Relaxed structures from a DFT study of Be on Sn's site in Zn2SnO4 (P4122)

They can include metastable forms and reference structures, such as a clean host or a free molecule. Learned potentials proposed many of the starting structures, and made any amorphous part.

A periodic cell (BeO64Sn15Zn32, charge -2), relaxed in HSE06 with forces of up to 0.14 eV/Å left:
112
Lattice="6.133 6.133 -8.6148 6.133 -6.133 -8.6148 -6.133 6.133 -8.6148" pbc="T T T"
Zn 4.735 6.154 -23.699
O 6.05 4.571 -23.639
O 4.552 3.229 -21.636
O 4.551 6.076 -21.593
Zn 6.135 4.774 -21.544
O 7.725 3.204 -21.444
O 2.954 4.597 -19.471
O 6.235 4.594 -19.471
O 2.896 1.566 -19.394
O 6.215 1.578 -19.381
Sn 7.577 3.081 -19.379
O 9.065 1.584 -19.292
Sn 1.533 3.03 -19.277
O 2.931 7.739 -19.29
Zn 4.603 4.58 -18.301
O 7.659 0.113 -17.288
Zn 5.92 1.417 -17.33
O 1.413 3.027 -17.294
O 7.752 2.972 -17.342
O 1.564 6.245 -17.277
O 1.579 9.074 -17.322
O 1.701 0.086 -17.16
O 10.704 0.106 -17.17
Zn 0.16 1.434 -17.166
Sn 9.186 1.461 -17.224
O 4.748 3.049 -17.171
O 4.568 6.243 -17.185
Sn 3.067 7.591 -17.232
O 4.42 0.072 -17.116
Be 3.043 0.777 -16.764
Zn 1.516 4.57 -16.186
Zn 7.639 4.575 -16.147
Zn 1.547 10.709 -16.14
O 3.183 1.505 -15.302
O 9.319 1.594 -15.163
Sn 4.62 3.044 -15.198
O 3.2 7.715 -15.168
Zn 4.797 0.009 -15.064
O -0.096 1.584 -15.083
O 6.04 1.578 -15.122
Sn -1.456 3.083 -15.083
Zn 4.758 6.118 -15.084
Zn -1.399 6.15 -15.068
O -0.078 7.726 -15.122
Sn -1.453 9.217 -15.07
O 9.325 -1.567 -14.988
O -0.103 4.588 -15.001
O 3.172 4.559 -15.005
O 6.035 4.556 -15.004
Zn 1.61 1.555 -14.083
Zn 7.649 1.567 -14.014
Zn 1.553 7.689 -13.991
O 4.509 3.173 -13.075
O 4.555 -2.95 -13
O 4.574 -0.085 -12.966
O -1.602 3.217 -13.015
O -1.581 6.073 -12.976
O 4.55 6.059 -12.967
Sn 3.078 -1.446 -12.918
Zn 6.15 -1.433 -12.88
Sn 9.188 -1.433 -12.911
O 1.597 -0.058 -12.896
O 7.702 -0.054 -12.875
Sn 3.069 4.678 -12.95
Zn -0.015 4.768 -12.917
Zn 6.131 4.754 -12.931
O 1.576 6.056 -12.877
O 7.715 -2.902 -12.813
O 1.578 3.2 -12.841
O 7.711 3.206 -12.828
Zn -1.562 1.569 -11.855
Zn 4.582 1.566 -11.879
Zn -1.626 7.707 -11.801
O 2.949 -1.573 -10.866
O -3.19 4.543 -10.865
O 2.939 4.551 -10.874
O 6.234 -1.582 -10.826
Zn 1.402 0.018 -10.786
Zn 7.509 -0.01 -10.762
Sn 1.438 3.082 -10.78
Sn 7.573 3.085 -10.773
O 0.067 4.575 -10.806
O 6.237 4.598 -10.805
Zn 1.395 6.15 -10.771
O 6.229 -4.58 -10.682
O 0.074 1.587 -10.729
O 2.93 1.598 -10.678
O 6.2 1.592 -10.726
Zn -4.589 6.198 -10.657
Zn 4.626 -1.568 -9.694
Zn -1.575 4.645 -9.654
Zn 4.606 4.628 -9.695
O 1.57 0.09 -8.669
O 1.586 2.951 -8.715
O 4.56 0.09 -8.569
Zn 0.002 1.406 -8.616
Zn 6.129 1.404 -8.615
Sn 3.065 1.454 -8.617
O 4.51 -3.172 -8.507
O -1.584 2.946 -8.513
O 4.545 2.954 -8.524
Zn 1.543 4.62 -7.549
O 3.198 1.603 -6.558
O -0.067 1.576 -6.503
O 3.182 -1.572 -6.368
Sn -1.439 3.061 -6.446
O -0.065 4.547 -6.404
O -2.936 4.51 -6.346
Zn 1.554 1.58 -5.333
Sn 3.051 -1.42 -4.311
O 1.559 -0.078 -4.287
Zn -1.498 1.538 -3.182

A periodic cell (BeO64Sn15Zn32, charge -1, net moment 1 μB), relaxed in HSE06 with forces of up to 0.20 eV/Å left:
112
Lattice="6.133 6.133 -8.6148 6.133 -6.133 -8.6148 -6.133 6.133 -8.6148" pbc="T T T"
Zn 4.731 6.157 -23.692
O 6.045 4.577 -23.641
O 4.556 3.225 -21.645
O 4.548 6.067 -21.584
Sn 3.056 4.697 -21.519
Zn 6.139 4.774 -21.543
O 7.728 3.2 -21.441
O 2.937 4.57 -19.466
O 6.229 4.583 -19.468
O 6.235 1.575 -19.376
Sn 7.595 3.086 -19.375
O 9.084 1.592 -19.294
O 2.925 7.737 -19.294
Zn 4.607 4.579 -18.291
O 7.666 0.117 -17.286
Zn 5.942 1.419 -17.313
O 1.463 3.004 -17.322
O 7.755 2.967 -17.341
O 1.56 6.24 -17.29
O 1.575 9.07 -17.326
O 1.704 0.09 -17.174
O 10.721 0.117 -17.172
Sn 9.194 1.462 -17.228
O 4.717 3.022 -17.185
O 4.564 6.241 -17.188
Sn 3.064 7.588 -17.233
O 4.409 0.088 -17.13
Zn 0.165 1.442 -17.135
Be 3.039 0.721 -16.68
Zn 1.526 4.567 -16.193
Zn 7.636 4.576 -16.151
Zn 1.537 10.691 -16.14
O 3.175 1.488 -15.275
O 9.322 1.599 -15.163
Sn 4.61 3.038 -15.208
O 3.201 7.712 -15.171
Zn 4.814 0.016 -15.054
O -0.095 1.592 -15.08
O 6.046 1.584 -15.131
Sn -1.464 3.092 -15.074
Zn -1.395 6.146 -15.083
Zn 4.752 6.117 -15.09
O -0.083 7.729 -15.119
Sn -1.456 9.222 -15.084
O 9.316 -1.573 -14.975
O -0.094 4.584 -15.017
O 3.169 4.551 -15.006
O 6.031 4.552 -15.004
Zn 1.6 1.557 -14.051
Zn 7.655 1.573 -14.014
Zn 1.56 7.686 -13.996
O 4.509 3.177 -13.088
O 4.559 -2.942 -13.006
O 4.567 -0.08 -12.972
O -1.602 3.219 -13.009
O -1.56 6.066 -12.988
O 4.563 6.053 -12.968
Sn 3.073 -1.444 -12.922
Zn 6.135 -1.407 -12.904
O 1.588 -0.063 -12.889
O 7.698 -0.062 -12.875
Zn 0.003 4.747 -12.928
Sn 3.072 4.679 -12.946
Zn 6.135 4.744 -12.941
O 1.579 6.055 -12.877
O 7.724 -2.929 -12.772
O 1.577 3.204 -12.836
O 7.709 3.221 -12.826
Zn -1.559 1.567 -11.853
Zn 4.568 1.574 -11.884
Zn -1.451 7.705 -11.923
O 2.946 -1.565 -10.867
O -3.209 4.556 -10.856
O 2.937 4.552 -10.871
O -3.184 7.69 -10.898
O 6.191 -1.545 -10.831
Zn 1.395 0.019 -10.781
Zn 7.504 0.023 -10.776
Sn 1.434 3.084 -10.776
Sn 7.568 3.075 -10.772
O 0.064 4.581 -10.806
O 6.217 4.585 -10.803
Zn 1.416 6.14 -10.765
O 6.264 -4.578 -10.695
Sn 7.582 -3.029 -10.67
O 0.071 1.588 -10.727
O 2.926 1.602 -10.678
O 6.188 1.595 -10.732
Zn -4.689 6.124 -10.619
Zn 4.581 -1.547 -9.675
Zn -1.574 4.64 -9.651
Zn 4.583 4.624 -9.683
O 1.565 0.091 -8.665
O 1.581 2.953 -8.714
O 4.553 0.1 -8.563
Zn -0.004 1.407 -8.618
Zn 6.126 1.405 -8.617
Sn 3.054 1.46 -8.615
O 4.52 -3.169 -8.504
O -1.59 2.946 -8.515
O 4.536 2.954 -8.524
Zn 1.544 4.62 -7.554
O 3.189 1.608 -6.551
O -0.071 1.575 -6.502
Sn -1.445 3.06 -6.453
O 3.174 -1.563 -6.359
O -2.939 4.516 -6.354
O -0.065 4.547 -6.401
Zn 1.543 1.572 -5.351
Sn 3.062 -1.419 -4.303
O 1.586 -0.044 -4.219
Zn -1.502 1.537 -3.201

A periodic cell (BeO64Sn15Zn32, charge +2), relaxed in DD-RSH-CAM with forces of up to 0.22 eV/Å left:
112
Lattice="6.133 6.133 -8.6148 6.133 -6.133 -8.6148 -6.133 6.133 -8.6148" pbc="T T T"
Zn 4.752 6.113 -23.719
O 4.529 3.193 -21.636
O 4.563 6.033 -21.617
Zn 6.122 4.695 -21.524
O 7.745 3.165 -21.438
Zn 4.583 7.635 -20.501
O 2.93 4.58 -19.519
Sn 7.608 3.046 -19.4
O 6.237 4.527 -19.435
O 6.219 1.562 -19.282
O 9.083 1.566 -19.284
O 2.964 7.784 -19.274
O 2.963 1.653 -19.155
Zn 4.588 4.614 -18.356
Be 3.096 2.183 -17.637
O 1.712 2.974 -17.371
O 7.694 0.121 -17.282
O 7.759 2.946 -17.344
O 1.569 6.224 -17.303
O 1.623 9.069 -17.32
O 10.761 0.112 -17.182
Sn 9.247 1.439 -17.244
Zn 0.092 1.529 -17.186
Zn 6.223 1.591 -17.24
O 4.459 2.874 -17.187
O 4.561 6.2 -17.181
Sn 3.064 7.549 -17.224
O 1.763 0.175 -16.815
O 2.967 0.806 -16.598
Zn 1.522 4.58 -16.186
Zn 1.592 10.552 -15.996
O 3.105 1.303 -15.257
O 5.95 1.544 -15.229
O 9.312 1.604 -15.197
Sn 4.654 3.095 -15.173
O 3.221 7.716 -15.182
O -0.122 1.595 -15.12
Sn -1.48 3.078 -15.076
O 6.042 4.528 -15.076
Zn -1.381 6.141 -15.081
Zn 4.762 6.136 -15.08
O -0.073 7.709 -15.126
Sn -1.449 9.185 -15.071
O -0.098 4.549 -15.032
O 3.18 4.487 -15.005
O -0.081 10.663 -15.007
O 3.271 -1.603 -14.938
Zn 4.793 -0.011 -14.856
Zn 7.685 1.556 -14.014
Zn 1.558 7.641 -13.998
Zn 1.398 1.485 -13.924
O 4.512 3.114 -13.127
O 4.583 -2.96 -13.013
Sn 9.197 -1.445 -12.951
O -1.608 3.203 -13.017
Zn 0.015 4.745 -12.958
O -1.576 6.047 -12.957
O 4.579 5.996 -12.989
Sn 3.083 -1.495 -12.886
Zn 6.149 -1.447 -12.89
O 1.584 -0.137 -12.854
O 4.566 -0.119 -12.896
O 7.696 -0.083 -12.904
Sn 3.079 4.641 -12.946
Zn 6.159 4.728 -12.941
O 1.602 6.012 -12.869
O 7.719 -2.928 -12.829
O 1.606 3.159 -12.839
O 7.703 3.222 -12.828
Zn 4.594 1.549 -11.821
Zn 4.623 7.635 -11.829
Zn -1.573 7.683 -11.805
O 2.94 -1.618 -10.859
O 2.968 4.513 -10.897
O -3.189 4.566 -10.881
Sn 7.592 -3.043 -10.785
O 6.226 -1.577 -10.814
Zn 1.4 -0.018 -10.762
Zn 7.522 0.013 -10.788
Sn 1.503 3.037 -10.787
Sn 7.583 3.088 -10.76
O 0.125 4.52 -10.849
O 6.299 4.631 -10.781
Zn 1.418 6.119 -10.765
O 6.28 -4.575 -10.666
O 0.081 1.595 -10.736
O 2.947 1.566 -10.671
O 6.238 1.604 -10.722
Zn -1.523 4.045 -10.05
Zn 4.59 -1.538 -9.683
Zn 4.627 4.597 -9.685
O 1.59 0.095 -8.682
O 1.605 2.93 -8.737
O 4.562 0.093 -8.567
Zn 0.019 1.373 -8.623
Zn 6.131 1.4 -8.614
Sn 3.082 1.456 -8.62
O 4.568 -3.195 -8.512
O -1.58 2.888 -8.519
O 4.559 2.935 -8.513
Zn 1.571 -1.524 -7.562
Zn 1.563 4.588 -7.569
O 3.214 1.586 -6.574
O -0.068 1.571 -6.523
Sn -1.424 3.045 -6.453
O -0.105 4.576 -6.462
O 3.198 -1.58 -6.371
O 3.21 4.54 -6.379
Zn 1.575 1.562 -5.412
Sn 3.069 -1.441 -4.342
O 1.598 -0.07 -4.275
Zn 1.515 0.09 -2.229

A periodic cell (BeO64Sn15Zn32, charge +1, net moment 1 μB), relaxed in DD-RSH-CAM with forces of up to 0.15 eV/Å left:
112
Lattice="6.133 6.133 -8.6148 6.133 -6.133 -8.6148 -6.133 6.133 -8.6148" pbc="T T T"
Zn 4.786 6.133 -23.716
O 4.534 3.202 -21.648
O 4.572 6.035 -21.623
Zn 6.131 4.711 -21.522
O 7.733 3.175 -21.423
Zn 4.6 7.636 -20.502
O 2.935 4.583 -19.52
Sn 7.602 3.054 -19.386
O 6.226 4.529 -19.418
O 6.213 1.571 -19.272
O 9.083 1.586 -19.273
O 2.969 7.773 -19.28
O 2.958 1.672 -19.246
Zn 4.58 4.556 -18.315
Be 3.1 2.072 -17.649
O 1.718 2.9 -17.378
O 7.696 0.134 -17.272
O 7.773 2.956 -17.335
O 1.572 6.194 -17.305
O 1.607 9.03 -17.337
O 1.774 -0.021 -17.151
O 10.775 0.121 -17.187
Sn 9.248 1.444 -17.24
Zn 0.085 1.539 -17.219
Zn 6.214 1.621 -17.197
O 4.445 2.817 -17.186
O 4.56 6.192 -17.185
Sn 3.063 7.529 -17.23
O 2.974 0.464 -17.043
Zn 1.565 4.538 -16.18
Zn 1.569 10.483 -16.01
O 6.021 1.563 -15.201
O 9.358 1.594 -15.196
O 3.2 7.73 -15.191
O 5.961 -1.5 -15.089
O -0.046 1.587 -15.142
Sn 4.583 3.032 -15.103
Sn -1.433 3.062 -15.076
O 6.002 4.499 -15.085
Zn -1.374 6.131 -15.089
Zn 4.749 6.115 -15.08
O -0.076 7.716 -15.13
Sn -1.46 9.188 -15.08
O -0.075 4.547 -15.041
O 3.187 4.555 -14.968
O -0.085 10.664 -15.02
O 3.204 -1.607 -14.93
Zn 4.643 0.095 -14.862
O 3.29 1.547 -14.889
Zn 1.592 1.536 -13.972
Zn 7.677 1.554 -14.043
Zn 1.556 7.654 -13.992
O 4.563 -2.943 -13.02
Sn 9.2 -1.438 -12.954
O -1.582 3.197 -13.025
O 4.591 3.25 -13.001
Zn 0.034 4.743 -12.952
Zn 6.133 4.704 -12.956
O -1.568 6.038 -12.973
O 4.58 6.055 -12.98
O 7.712 -2.913 -12.852
Sn 3.071 -1.473 -12.873
Zn 6.143 -1.411 -12.923
O 4.574 -0.132 -12.852
O 7.709 -0.075 -12.904
Sn 3.091 4.694 -12.909
O 1.57 -0.123 -12.834
O 1.605 3.223 -12.801
O 7.728 3.208 -12.836
O 1.593 6.047 -12.845
Zn 4.583 1.582 -11.847
Zn -1.561 7.683 -11.826
O -3.186 4.552 -10.907
O 2.954 4.554 -10.855
Sn 7.602 -3.036 -10.799
O 2.934 -1.612 -10.843
O 6.232 -1.579 -10.813
Zn 1.383 -0.005 -10.76
Zn 7.521 0.008 -10.797
Sn 1.497 3.065 -10.768
Sn 7.586 3.079 -10.776
O 0.11 4.542 -10.821
O 6.304 4.624 -10.781
O 6.271 -4.557 -10.696
O 0.079 1.613 -10.716
O 2.938 1.588 -10.664
O 6.238 1.597 -10.73
Zn 1.405 6.135 -10.743
Zn -1.539 4.065 -10.034
Zn 4.593 -1.533 -9.69
Zn 4.629 4.605 -9.69
O 1.584 0.099 -8.67
O 1.598 2.943 -8.717
O 4.559 0.098 -8.569
Zn 0.009 1.377 -8.613
Zn 6.134 1.387 -8.625
Sn 3.075 1.461 -8.618
O 4.581 -3.193 -8.514
O -1.601 2.892 -8.519
O 4.556 2.937 -8.517
Zn 1.542 -1.531 -7.541
Zn 1.523 4.614 -7.546
O 3.209 1.585 -6.573
O -0.094 1.593 -6.526
Sn -1.455 3.073 -6.459
O 3.216 -1.599 -6.385
O 3.202 4.542 -6.38
Zn 1.554 1.567 -5.42
Sn 3.076 -1.455 -4.361
O 1.591 -0.09 -4.311
Zn -1.522 1.538 -3.222
Zn 1.476 0.091 -2.285

A periodic cell (BeO64Sn15Zn32), relaxed in DD-RSH-CAM with forces of up to 0.16 eV/Å left:
112
Lattice="6.133 6.133 -8.6148 6.133 -6.133 -8.6148 -6.133 6.133 -8.6148" pbc="T T T"
Zn 4.779 6.135 -23.705
O 4.553 3.217 -21.658
O 4.568 6.046 -21.607
Zn 6.132 4.721 -21.523
O 7.737 3.179 -21.413
Zn 4.578 7.674 -20.467
O 2.946 4.576 -19.514
Sn 7.607 3.06 -19.375
O 6.229 4.533 -19.407
O 6.221 1.581 -19.274
O 9.097 1.595 -19.273
O 3 1.678 -19.288
O 2.924 7.724 -19.289
Zn 4.578 4.544 -18.3
Be 3.227 1.877 -17.665
O 1.774 2.81 -17.362
O 7.705 0.146 -17.256
O 3.457 0.175 -17.275
O 7.777 2.951 -17.327
O 1.579 6.183 -17.289
O 1.578 9.016 -17.348
O 10.796 0.12 -17.188
Sn 9.269 1.44 -17.242
Zn 0.161 1.511 -17.193
Zn 6.212 1.625 -17.179
O 4.481 2.81 -17.183
O 4.55 6.21 -17.185
Sn 3.054 7.552 -17.236
Zn 1.577 4.495 -16.196
Zn 7.659 4.602 -16.148
Zn 1.59 10.596 -16.097
O 5.988 1.543 -15.192
O 9.354 1.592 -15.196
O 3.197 7.724 -15.186
O 5.944 -1.498 -15.099
O -0.048 1.578 -15.143
Sn 4.567 3.02 -15.098
Sn -1.431 3.059 -15.083
O -0.072 4.54 -15.052
O 5.985 4.495 -15.075
Zn -1.373 6.128 -15.09
Zn 4.726 6.111 -15.075
O -0.083 7.714 -15.127
Sn -1.447 9.2 -15.089
O 9.339 -1.584 -14.992
Zn 4.496 0.076 -15.011
O 3.173 4.556 -14.957
O -0.07 10.676 -15.042
O 3.187 -1.62 -14.912
O 3.233 1.584 -14.89
Zn 7.645 1.537 -14.049
Zn 1.553 7.659 -13.993
Zn 1.569 1.548 -13.949
O 4.566 -2.942 -13.012
O -1.588 3.197 -13.042
O 4.556 3.255 -12.993
O -1.578 6.031 -12.982
O 4.554 6.051 -12.966
Sn 3.075 -1.468 -12.868
Zn 6.132 -1.388 -12.941
Sn 9.203 -1.435 -12.945
O 4.558 -0.122 -12.896
O 7.706 -0.089 -12.909
O 7.711 3.188 -12.854
Zn -0.001 4.739 -12.919
Sn 3.063 4.691 -12.894
Zn 6.12 4.719 -12.931
O 7.724 -2.915 -12.841
O 1.567 -0.123 -12.824
O 1.547 3.249 -12.764
O 1.568 6.049 -12.836
Zn 4.551 1.572 -11.86
Zn -1.545 7.687 -11.847
O -3.215 4.504 -10.943
Sn 7.635 -3.071 -10.773
O 2.943 -1.609 -10.836
O 6.253 -1.607 -10.802
Zn 1.375 0.011 -10.756
Zn 7.525 -0.009 -10.783
Sn 7.564 3.05 -10.793
O 2.913 4.567 -10.834
O 6.27 4.585 -10.795
Zn -4.59 6.162 -10.773
O 6.298 -4.591 -10.674
O 0.068 1.599 -10.698
O 2.902 1.621 -10.655
O 6.21 1.569 -10.738
Sn 1.415 3.1 -10.729
O 0.029 4.589 -10.729
Zn 1.381 6.138 -10.729
Zn 4.612 -1.541 -9.685
Zn -1.683 4.547 -9.725
Zn 4.619 4.6 -9.692
O 1.574 0.106 -8.657
O 1.579 2.947 -8.691
O -4.096 5.981 -8.706
O 4.551 0.102 -8.571
Zn -0.011 1.395 -8.605
Zn 6.139 1.378 -8.625
Sn 3.065 1.464 -8.616
O 4.595 -3.201 -8.515
O 4.54 2.938 -8.517
O -1.645 2.955 -8.506
Zn 1.51 4.625 -7.529
O 3.208 1.598 -6.569
O -0.1 1.585 -6.517
Sn -1.457 3.069 -6.451
O 3.21 -1.601 -6.388
Zn 1.553 1.554 -5.393
Sn 3.059 -1.464 -4.36
O 1.581 -0.099 -4.287
Zn -1.488 1.534 -3.206

A periodic cell (BeO64Sn15Zn32, charge -2), relaxed in DD-RSH-CAM with forces of up to 0.13 eV/Å left:
112
Lattice="6.133 6.133 -8.6148 6.133 -6.133 -8.6148 -6.133 6.133 -8.6148" pbc="T T T"
Zn 4.725 6.156 -23.702
O 6.031 4.564 -23.639
O 4.54 3.233 -21.654
O 4.548 6.058 -21.593
Zn 6.132 4.757 -21.541
O 7.735 3.199 -21.43
O 2.951 4.589 -19.486
O 6.249 4.585 -19.469
O 2.883 1.579 -19.437
O 6.226 1.585 -19.375
Sn 7.583 3.078 -19.377
O 9.062 1.593 -19.282
Sn 1.53 3.035 -19.29
O 2.932 7.753 -19.279
Zn 4.603 4.586 -18.298
O 7.764 2.968 -17.354
O 7.669 0.13 -17.286
Zn 5.923 1.436 -17.324
O 1.389 3.056 -17.321
O 1.57 6.267 -17.28
O 1.59 9.074 -17.334
O 1.706 0.097 -17.155
O 10.699 0.126 -17.17
Zn 0.166 1.457 -17.169
Sn 9.189 1.468 -17.225
O 4.766 3.065 -17.151
O 4.56 6.262 -17.184
Sn 3.067 7.6 -17.232
O 4.425 0.077 -17.106
Be 3.049 0.744 -16.727
Zn 1.513 4.582 -16.187
Zn 7.629 4.575 -16.149
Zn 1.537 10.706 -16.137
O 3.189 1.502 -15.293
O 9.322 1.605 -15.172
Sn 4.617 3.043 -15.192
O 3.199 7.726 -15.179
Zn 4.796 0.013 -15.052
O -0.108 1.595 -15.091
O 6.03 1.587 -15.114
Sn -1.463 3.083 -15.086
Zn 4.745 6.119 -15.083
Zn -1.41 6.15 -15.07
O -0.096 7.735 -15.124
Sn -1.463 9.219 -15.074
O 9.325 -1.574 -14.978
O 3.172 4.544 -14.99
O -0.118 4.582 -15.004
O 6.019 4.551 -14.993
Zn 1.598 1.543 -14.073
Zn 7.652 1.565 -14.009
Zn 1.547 7.68 -13.99
O 4.499 3.172 -13.087
O 4.542 -2.949 -13.016
O 4.568 -0.106 -12.964
O -1.611 3.215 -13.03
O -1.581 6.049 -12.979
O 4.541 6.04 -12.966
Sn 3.077 -1.457 -12.917
Zn 6.152 -1.44 -12.886
Sn 9.187 -1.436 -12.914
O 1.598 -0.083 -12.894
O 7.712 -0.067 -12.877
Sn 3.07 4.67 -12.947
Zn 6.132 4.748 -12.928
Zn -0.012 4.75 -12.92
O 1.582 6.035 -12.876
O 7.717 -2.891 -12.81
O 1.589 3.199 -12.825
O 7.724 3.21 -12.812
Zn -1.555 1.563 -11.857
Zn 4.589 1.558 -11.881
Zn -1.616 7.701 -11.815
O 2.947 -1.585 -10.877
O -3.19 4.541 -10.876
O 2.939 4.539 -10.883
O 6.245 -1.583 -10.838
Zn 1.412 0.016 -10.782
Zn 7.523 -0.008 -10.765
Sn 1.449 3.081 -10.778
Sn 7.581 3.089 -10.771
O 0.084 4.567 -10.805
O 6.252 4.591 -10.801
Zn 1.403 6.15 -10.767
O 6.24 -4.574 -10.688
O 0.092 1.594 -10.727
O 2.931 1.603 -10.668
O 6.218 1.601 -10.73
Zn -4.577 6.205 -10.665
Zn 4.634 -1.564 -9.693
Zn -1.571 4.644 -9.653
Zn 4.611 4.637 -9.691
O 1.575 0.107 -8.664
O 1.595 2.947 -8.727
O 4.555 0.108 -8.571
Zn 0.001 1.416 -8.613
Zn 6.129 1.417 -8.619
Sn 3.064 1.46 -8.617
O 4.496 -3.171 -8.496
O -1.594 2.945 -8.5
O 4.534 2.951 -8.512
Zn 1.538 4.626 -7.55
O 3.197 1.613 -6.568
O -0.086 1.584 -6.5
O 3.182 -1.584 -6.359
Sn -1.448 3.063 -6.447
O -0.082 4.541 -6.405
O -2.938 4.503 -6.335
Zn 1.548 1.574 -5.327
Sn 3.053 -1.429 -4.313
O 1.566 -0.1 -4.294
Zn -1.5 1.531 -3.187

A periodic cell (BeO64Sn15Zn32, charge -1, net moment 1 μB), relaxed in DD-RSH-CAM with forces of up to 0.16 eV/Å left:
112
Lattice="6.133 6.133 -8.6148 6.133 -6.133 -8.6148 -6.133 6.133 -8.6148" pbc="T T T"
Zn 4.724 6.16 -23.693
O 6.028 4.569 -23.643
O 4.549 3.226 -21.655
O 4.545 6.052 -21.583
Zn 6.138 4.763 -21.542
O 7.737 3.2 -21.429
O 2.936 4.559 -19.481
O 6.247 4.576 -19.468
O 6.248 1.581 -19.37
Sn 7.6 3.085 -19.374
O 9.081 1.599 -19.281
O 2.924 7.747 -19.284
Zn 4.614 4.586 -18.29
O 7.767 2.967 -17.352
O 7.678 0.13 -17.284
Zn 5.946 1.432 -17.304
O 1.44 3.029 -17.339
O 1.566 6.259 -17.289
O 1.584 9.071 -17.337
O 1.714 0.102 -17.175
O 10.715 0.131 -17.172
Sn 9.199 1.47 -17.225
O 4.739 3.04 -17.167
O 4.557 6.257 -17.187
Sn 3.064 7.595 -17.232
O 4.412 0.09 -17.118
Zn 0.169 1.458 -17.138
Be 3.046 0.708 -16.666
Zn 1.519 4.577 -16.191
Zn 7.632 4.578 -16.15
Zn 1.531 10.694 -16.139
O 3.184 1.486 -15.275
O 9.326 1.604 -15.17
Sn 4.611 3.04 -15.198
O 3.199 7.722 -15.181
O -0.105 1.598 -15.085
O 6.032 1.588 -15.121
Sn -1.466 3.085 -15.08
Zn -1.405 6.145 -15.083
Zn 4.74 6.117 -15.089
O -0.099 7.736 -15.117
Sn -1.464 9.221 -15.085
O 9.321 -1.58 -14.965
Zn 4.806 0.014 -15.046
O 3.17 4.539 -14.995
O -0.113 4.576 -15.015
O 6.019 4.551 -15.001
Zn 1.595 1.548 -14.051
Zn 7.654 1.567 -14.013
Zn 1.558 7.681 -13.997
O 4.499 3.175 -13.092
O 4.55 -2.942 -13.017
O 4.56 -0.097 -12.97
O -1.611 3.221 -13.023
O -1.569 6.045 -12.988
O 4.552 6.037 -12.966
Sn 3.074 -1.453 -12.924
Zn 6.137 -1.413 -12.905
Sn 9.19 -1.439 -12.909
O 1.594 -0.083 -12.889
O 7.707 -0.077 -12.876
Zn 0.005 4.734 -12.929
Sn 3.07 4.671 -12.948
Zn 6.135 4.737 -12.944
O 1.585 6.039 -12.877
O 7.736 -2.93 -12.767
O 1.584 3.204 -12.824
O 7.716 3.22 -12.814
Zn -1.553 1.564 -11.854
Zn 4.574 1.565 -11.879
Zn -1.426 7.698 -11.941
O 2.942 -1.575 -10.88
O 2.934 4.545 -10.883
O -3.207 4.554 -10.866
O -3.197 7.714 -10.923
O 6.192 -1.536 -10.84
Zn 1.403 0.019 -10.781
Zn 7.515 0.023 -10.776
Sn 1.443 3.083 -10.775
Sn 7.577 3.08 -10.773
O 0.08 4.572 -10.805
O 6.231 4.575 -10.8
Zn 1.424 6.14 -10.763
O 6.279 -4.575 -10.704
Sn 7.559 -3.008 -10.674
O 0.087 1.595 -10.727
O 2.924 1.608 -10.665
O 6.209 1.604 -10.733
Zn -4.69 6.119 -10.626
Zn 4.584 -1.54 -9.676
Zn 4.586 4.629 -9.685
Zn -1.569 4.641 -9.649
O 1.571 0.107 -8.664
O 1.587 2.952 -8.724
O 4.545 0.116 -8.562
Zn -0.005 1.415 -8.618
Zn 6.125 1.415 -8.618
Sn 3.054 1.468 -8.614
O 4.511 -3.168 -8.495
O -1.599 2.944 -8.502
O 4.529 2.954 -8.514
Zn 1.539 4.624 -7.55
O 3.192 1.616 -6.564
O -0.09 1.582 -6.502
Sn -1.454 3.061 -6.451
O -0.08 4.539 -6.399
O 3.18 -1.576 -6.347
O -2.941 4.506 -6.344
Zn 1.537 1.563 -5.357
Sn 3.055 -1.429 -4.301
O 1.588 -0.063 -4.23
Zn -1.504 1.532 -3.202
